First-principles data

Q: What does AMSET without the carriers' screening of phonons (r2SCAN's bands fitted to HSE06's, with spin-orbit coupling) give for Cd5SeS4 (space group I-4, no. 82) (temperature: 600, bands: hse06, carriers: holes, doping: 19)?
A: The hole mobility at 600 K (AMSET) is 8 cm² V⁻¹ s⁻¹, the hole drift mobility along the second-best axis at T = 600 K from AMSET is 8 cm² V⁻¹ s⁻¹, the fraction of hole scattering due to polar phonons in the pure crystal at 600 K is 92 %, the inverse hole lifetime due to polar phonons in the impurity-free crystal at 600 K is 207.1 per ps, the μp from AMSET at 600 K and 10¹⁹ holes/cm³ is 7 cm² V⁻¹ s⁻¹ and the hole conductivity σp from AMSET (10¹⁹ holes/cm³, 600 K) is 11 S/cm.